Computed values

r2SCAN gives ScHfCu₂As₃ (space group #160) a density of 7.61 g/cm³, an energy above competing phases of 6 meV/atom, a cohesive energy of 4.64 eV/atom and a states at Fermi level of 0.14 per eV per atom. r²SCAN+U+rVV10 gives Cu₂B₂O₅ (space group #12) a largest atomic moment of 0.74 μB, a magnetisation of 0.00 T and a lead of parallel spins over the best other order of -15 meV per magnetic atom. r2SCAN predicts that MoPd2 (space group C2/m) has a shear modulus of 72 GPa and a Young's modulus of 194 GPa. r2SCAN predicts that the (111) surface plane of NiB (space group #63) (remark: on (111), S next to B and Ni, H to Ni) has a barrier to splitting adsorbed H2S in r2SCAN of 0.46 eV and a transition-state energy for splitting H2S in r2SCAN of -0.02 eV.